Simulation summary

Task: estimate the HSE06 ΔSCF on r²SCAN geometries result for an O atom (neighbours Ga at 1.81 Å (which has 4 O), Zn at 1.90 Å (4 O), In at 2.08 Å (4 O); 2.91 Å from the defect) at interstitial H (charge -1; as H on metal; nearest metals In at 1.8 Å, Ga at 2.7 Å, Zn at 2.9 Å, Ga at 2.9 Å and In at 2.9 Å) in a-InGaZnO$_4$ (cooling rate 3 K/ps) (remark: not checked against measurements; a learned potential made the glass; usually not the lowest form at this charge; includes a lasting rearrangement of the glass; without the cell's charged background, about 0.2 eV higher per unit of positive charge).
Answer: core-electron binding energy shift ΔCEBE of O 1s from the O mean in the defect-free film 0.11 eV